GeH4 adsorbed on α-cristobalite SiO2(101) with 4.9 single silanols per nm², coverage 0.61 per nm², intact
functional: HSE06-D3//r2SCAN+rVV10
remark: the same calculation in r2SCAN+rVV10 missed its lab check
ΔE_ads (negative means binding): -0.28 eV

clean Cu(111), reaction SiH(NMe2)3 → SiH(NMe2)2* + NMe2* (SiH(NMe2)3 = tris(dimethylamino)silane), cell footprint 0.88 nm²
functional: optB88-vdW//r2SCAN+rVV10
remark: not checked against measurements
E(adsorbed products) − E(separated reactants): -0.45 eV

amorphous HfO2 surface bearing 6.7 OH groups per nm², reaction O-H* + Ti(OiPr)4 → O-Ti(OiPr)3* + iPrOH (first ligand exchange), cell cross-section 1.19 nm² parallel to the surface
functional: transition-state theory on r2SCAN+rVV10
remark: this method missed its lab check on barriers; crowded by its periodic images; one patch of a glass that a learned potential made; the products lie above the transition state
log10[k(100 °C)/s⁻¹], starting from the adsorbed state: 7.1
log10[k(200 °C)/s⁻¹], starting from the adsorbed state: 8.2
log10[k(300 °C)/s⁻¹], starting from the adsorbed state: 8.9
log10[k(400 °C)/s⁻¹], starting from the adsorbed state: 9.4

free-standing (110) slab of nonpolar orthorhombic (Pbcn) Hf0.5Zr0.5O2 with 3 cation layers, indices based on a 5.0 × 5.7 × 5.2 Å unit cell, layered Hf/Zr ordering, bare surfaces
functional: r2SCAN+rVV10
remark: this method missed its lab check
Δd_1,2/d_bulk (cation layers counted from the surface, average of both surfaces): -0.7 %

atomic N adsorbed on Ru(0001) precovered with 1.9 (EtCp) per nm², 1.59 nm² cell
functional: rev-vdW-DF2
remark: this method missed its lab check on clean surfaces; the clean surface's cell may differ in width
E_ads − E_ads(clean surface), positive if weaker: 0.08 eV

Na/1H-WSe2 free-standing monolayer with two adjacent top-face Se monovacancies (one Na atom)
functional: HSE06+rVV10 on r2SCAN+rVV10 geometries
remark: the same calculation in r2SCAN+rVV10 missed its lab check
binding energy at the most stable site, relative to the free atom (positive = bound): 2.13 eV
E_TS − E_free atom for penetration through the sheet: 4.00 eV
relative energy of the deepest site (zero: adatom on pristine sheet): -1.40 eV
saddle-point energy for permeation through the sheet, relative to an adatom on the pristine sheet: 4.73 eV

Cl⁻ production by DEA to gas-phase RhHCl with RhH as the neutral fragment
functional: CCSD(T)//ωB97X-D3(BJ)
remark: not checked against measurements
thermodynamic threshold energy at 0 K: -0.34 eV

monoclinic ZrO2 (P21/c), Cl on O's site next to interstitial H, charge +2, on the O site with 3 Zr at 2.05 to 2.16 Å
functional: r2SCAN meta-GGA
Q_Zr (Bader, single atom at r = 3.1 Å from the defect centre): 2.63 e
mean QTAIM charge q(O) of 2 atoms 3.2 Å from the centre of the defect: -1.31 e
Q_O (Bader, single atom at r = 3.3 Å from the defect centre): -1.33 e
Q_O (Bader, single atom at r = 3.6 Å from the defect centre): -1.36 e
mean QTAIM charge q(O) of 2 atoms 3.8 Å from the centre of the defect: -1.35 e
Q_O (Bader, single atom at r = 4.0 Å from the defect centre): -1.36 e

wurtzite AlN with 12.5% Zn and 12.5% Hf on the cation sublattice, fully relaxed, single Al36Zn6Hf6N48 SQS
functional: HSE06 on r2SCAN+rVV10 geometries
remark: this method missed its lab check
calculated VBM–CBM gap (counting any defect levels): 3.10 eV

amorphous InGaZnO4, Ga atom (bonded to 4 O and 1 H; to 4 O without the defect; 1.77 Å from the defect) at an O vacancy holding two H (charge +2; as one H on metal and a hydroxyl; the missing O was bonded to 2 Ga and 1 Zn; nearest metals Ga at 2.0 Å, Zn at 2.1 Å, Ga at 2.5 Å, Ga at 3.1 Å and In at 3.4 Å)
functional: r2SCAN meta-GGA
remark: not checked against measurements; a learned potential made the glass; without the cell's charged background, about 0.2 eV higher per unit of positive charge; with the core hole its sign may differ
Ga 1s BE shift (initial state only) vs. mean Ga BE of the defect-free film: 0.37 eV
initial-state Ga 1s core-level binding energy shift relative to the same atom in the defect-free structure: 0.48 eV

Y,Ti-codoped polar orthorhombic (Pca2_1) Hf0.5Zr0.5O2 with Y on 12.5% and Ti on 6.25% of the cation sites and compensating vacancies on 3.12% of the O sites, zero stress, one Hf13Zr13Y4Ti2O62 SQS supercell, coherent switching, oxygen moving across the cation planes, Pbcm pathway
functional: r2SCAN meta-GGA
remark: not checked against measurements
polarization switching barrier: 146.7 meV per formula unit
ΔE between final and initial polarization states, E_final − E_initial, with dopants kept on their original sites: 36.6 meV per formula unit
spontaneous polarisation along c, taken as half the switched charge: 70.9 μC/cm²

RuAl(110) (clean surface), surface Ru atom (bonded to 6 Al and 4 Ru, and to Cl of the adsorbate; 0.1 Å above the adsorbate-free surface's top heavy atom) beside intact adsorbed PCl3, 1.00 nm⁻² coverage
functional: PBEsol ΔSCF on r2SCAN+rVV10 geometries
remark: its lab check passed, but had no case like this; at best metastable, as a reacted form is lower
Ru 3d5/2 CLS relative to the substrate component: 0.11 eV